DFT results

formula, space group, theory, result
tetragonal rubidium barium tin oxide (Rb2BaSnO4), I-4, HSE06, calculated least direct gap 4.05 eV; calculated band gap with spin-orbit coupling 3.92 eV; calculated least direct gap with spin-orbit coupling 4.02 eV
rhombohedral LaRh6Ga12 intermetallic, R-3m, r²SCAN, nearest neighbours (Rh–Ga) 2.48 Å; nearest neighbours (La–Ga) 3.26 Å
hexagonal scandium manganese aluminum germanide (ScMn6AlGe5), P-6m2, r²SCAN, formation energy -0.3 eV per atom
tetragonal MgTi2MnIr2Ga2, P-4m2, r²SCAN, volume 15 Å³ per atom